PBE0@PBE predicts that the (11-20) face of rhombohedral ZnSiN₂ (R3m) (6.2 Å film) has a theoretical energy band gap of 3.4 eV.
DFT (PBE) gives the (11-20) face of hexagonal MoRuN₂ (molybdenum ruthenium nitride) (P6₃/mmc) (5.8 Å film) an E_vac − E_F of 4.4 eV.
DFT (PBEsol) predicts that a neutral O monovacancy (site 4 of 8) in monoclinic Al₂TaNbO₈ (aluminum tantalum niobium oxide) (Cm) (36-atom cell, from the pure elements) has an energy of formation of 6.3 eV.
RPBE gives the (110) face of orthorhombic intermetallic Fe₂CoNi (Pmmm) (8.2 Å film) a net spin moment of 2.0 Bohr magnetons per atom.
SevenNet-l3i5+D3(BJ) (machine-learned potential) gives MgSn2PbO4 (I4mm) an enthalpy of formation of -1.5 eV/atom.
DFT (PBE) gives the (001) surface of PdBiSb (P-1) (19.0 Å film) an E_vac − E_F of 3.9 eV.
DFT (PBEsol) predicts that Ti3CrMo2N6 (P-6) has a net spin moment of 0.0 Bohr magnetons per atom.
MACE-MPA-0 (machine-learned potential) gives the (110) face of cubic MnCoAlSi (manganese cobalt aluminum silicide) (F-43m) (7.9 Å film) a surface energy of 1.6 J m-2.
PET-MAD-S 1.6 (machine-learned potential) predicts that cubic intermetallic YSc₃Cu₄ (Im-3m) has a K_0 of 80 GPa.
HSE06 hybrid DFT gives the (11-20) face of rhombohedral ordered AlP₀.₅Sb₀.₅ (R3m) (8.2 Å film) a theoretical energy band gap of 1.5 eV.
DFT-LDA gives a (110)-oriented slab of ZnO (zinc oxide) (about 9 Å thick, with Fe for the outermost Zn) a DOS within ~0.2 eV of E_F of 0.427 states/eV per atom, a spin polarisation in the vicinity of the Fermi level of -96.14 % and a maximum site-projected spin moment of 3.659 μ_B.
SevenNet-l3i5 (machine-learned potential) gives Ba4SrCdO6 (Pmmm) an average volume per atom of 20 Å^3/atom.
DFT (PBE) gives substitutional Cl on the S site in a sheet of WSSe (1 in 12) (remark: doubtful) an E_vac − E_F of 4.0 eV.
MACE-MPA-0 (machine-learned potential) predicts that a neutral Rh-on-Pd antisite in trigonal intermetallic RhPd₂ (P-3m1) (27-atom cell, Pd-rich) has an energy of formation of 0.0 eV.
PBE+D3(BJ) predicts that B substituting for Si in 3C-SiC (F-43m) (1 in 16) (remark: doubtful: it includes the strain energy of another functional's geometry) has a substitution energy of 2.4 eV.
DFT (PBE) gives the (010) face of M'-type YTaO₄ (16.3 Å film) an ionization potential of 7.4 eV.